Calculated properties

Compound; Symmetry; System; Functional; Result; experimental value
InCuTe2; #31; +1.5% (001) biaxial strain; DFT-r2SCAN; "longest Cu–X distance (X = first-shell neighbor) 2.657 Å; (001) out-of-plane strain -1.840 %"; -
Ta2HfTe6; #12; at 1 GPa; r2SCAN+D3(BJ); density of states within about 0.2 eV of the Fermi energy 0.527 states/eV per atom; -
GaPt2Fe; #139; -; vdW-DF-C09; computed band gap 0.00 eV; -
SnHgAg2S2Se2; #8; -; DFT-HSE06; "strong-absorption edge at α = 10 × 10⁴ cm⁻¹ 2.021 eV; optical reflectivity at a wavelength of 589 nm 26.52 %; n at 589 nm 3.019; n at 193 nm 2.258; extinction coefficient κ (λ = 193 nm) 1.382"; -
Co2N; Pbcn; -; DFT-PBEsol; density of states within about 0.4 eV of the Fermi energy 0.992 states/eV per atom; -
ZnCd2S2Se; #36; -; r2SCANh; computed lowest direct band-gap energy E_dir 2.283 eV; -
Nb2SbO7F; #65; +1.5% (001) biaxial strain; mBJ; conduction-band effective mass 0.36 mₑ; -
PbCo2V; #225; -; PBEsol+DMFT; "maximum PM-phase persistent d-shell moment 0.833 μB; largest unscreened (instantaneous) d-shell local moment 2.040 μB; quasiparticle mass enhancement 1/Z 2.123"; -
alpha-PbO2; Pbcn; -; DFT-r2SCAN; formation energy -1.00 eV per atom; formation enthalpy -265.95 kJ/mol (α (columbite type))
Li2SiS2Se; #44; -; DFT-PBEsol; volume per atom 20.2 Å3/atom; -
GaBa3O; #221; -; MACE-MPA-0 (machine-learned potential); lowest zone-center optical phonon frequency (negative if imaginary) 23.38 cm^-1; -
Ga3PAsSb; #156; 33% unlike-species pairs, P3m1 ordering; DFT-r2SCAN; volume per atom 23.9 Å3/atom; -